Computed values

Ga-doped ZnTe (F-43m, 2.8×10²⁰ cm⁻³, 1.56% of Zn sites substituted), periodic impurity array (q = 0), undoped r2SCAN+rVV10 latt. params., w/o SOC by TASK on r²SCAN geometries (remark: not checked against measurements) → calculated mean energy of the majority-spin Ga s level in the gap relative to the VBM 1.81 eV, calculated bottom of the majority-spin Ga s level in the gap above the valence band edge 1.61 eV, calculated top of the majority-spin Ga s level in the gap above the valence band edge 1.86 eV, occupation of the in-gap Ga s level in the majority-spin channel 100 %, majority-spin Ga s gap-level weight on Ga 31 %